DFT results

We ran r²SCAN on BaMgCuGe₂ (I4̄m2) and found that its Drude plasma frequency is 4.02 eV, its rms band velocity at the Fermi level is 6.98 ×10⁵ m/s, its ρλ is 21.7 ×10⁻¹⁶ Ω m², its lowest Drude plasma frequency is 3.62 eV, its maximum plasma energy ħω_p is 4.20 eV and its electrical resistivity times electron mean free path (ρ·λ) for transport along the best axis is 20.6 ×10⁻¹⁶ Ω m².